Simulation summary

Within optB88-vdW//r2SCAN+rVV10, a full inhibitor layer of aniline (bound by aniline + OH* → C6H6N* + H2O) on native-oxide model for ruthenium consisting of a disordered RuO₂ layer on Ru(0001) with 3.8 OH per square nanometre (1.57 nm² supercell, coverage of 3.8 molecules/nm²) (remark: r2SCAN+rVV10 missed its lab check on layers' densities and losses; its electronic state is in doubt; one patch of a glass that a learned potential made; sensitive to the site; the layer with a gap isn't in its best packing) is found to have a reaction energy for re-adsorption of the most weakly bound molecule of -0.78 eV.

A full inhibitor layer of butyltrihydroxysilane (bound by Si(nBu)(OH)3 → SiC4H11O3* + ½ H2) on clean molybdenum (110) surface (1.54 nm² supercell, coverage of 5.2 molecules/nm²) was studied in optB88-vdW//r2SCAN+rVV10 (remark: r2SCAN+rVV10 missed its lab check on layers' densities and losses; its electronic state is in doubt; other bonds change too), where its reaction energy for re-adsorption of the most weakly bound molecule equals -1.03 eV.

A full inhibitor layer of isopropanol (bound by iPrOH → C3H7O* + H*, opening a bond of the surface) on amorphous SiO₂ with 4.1×10¹⁴ OH/cm² (1.45 nm² supercell, coverage of 1.4 molecules/nm²) was studied in r2SCAN+rVV10 (remark: this method missed its lab check on layers' densities and losses; one more molecule would fit; one patch of a glass that a learned potential made; sensitive to the site; the layer with a gap isn't in its best packing; the slab has a lower form; this layer may not form), where its reaction energy for re-adsorption of the most weakly bound molecule equals -2.05 eV.

A full inhibitor layer of pyridine (bound by pyridine → pyridine*) on OH-covered wurtzite CoO(0001) (5.7 bridging OH/nm²) as a model for the native oxide on Co (1.40 nm² supercell, coverage of 2.8 molecules/nm²) was studied in HSE06-D3(BJ)//r2SCAN+rVV10 (remark: r2SCAN+rVV10 missed its lab check on layers' densities and losses; the layer with a gap isn't in its best packing; this layer may not form), where its reaction energy for re-adsorption of the most weakly bound molecule equals -1.76 eV.

A full inhibitor layer of chlorotrimethylsilane (bound by SiMe3Cl → SiC3H8Cl* + ½ H2) on clean ruthenium (0001) surface (1.57 nm² supercell, coverage of 1.9 molecules/nm²) was studied in optB88-vdW//r2SCAN+rVV10 (remark: r2SCAN+rVV10 missed its lab check on layers' densities and losses; a denser layer of further products may form; a molecule has in effect broken; another form might fill its gaps; other bonds change too), where its reaction energy for re-adsorption of the most weakly bound molecule equals 0.47 eV.